First-principles data

crystal	symmetry	case	theory	remark	binding energy to the dislocation (positive if they attract, charge +1) [eV]
silicon carbide	No. 186	Si-site As at the Si-core 90° partial (Shockley type, basal plane), 4H polytype, Burgers vector 1/3⟨1-100⟩, line along ⟨11-20⟩, glide plane (0001), core structure: glide set, with the single-period reconstruction, one defect per 12.3 Å of line	dielectric-dependent r2SCAN hybrid on r2SCAN geometries	the same calculation in r2SCAN missed its lab check in Si	0.89